First-principles data

HfNbIr₂ in P4/mmm, tetragonal
functional: r2SCAN
shortest Hf–Ir bond length: 2.81 Å
shortest Nb–Ir bond length: 2.82 Å